DFT results

When AuIn7Ga24O48 (P1) is calculated with HSE06, the calculated Eg^SOC is 2.58 eV, the density is 6.25 g/cc and the ΔE vs. competing phases is 32 meV per atom.

We ran r2SCAN, from the Fermi surface on AcAl2 (Fd-3m) and found that its ⟨ħω_p⟩ is 4.10 eV.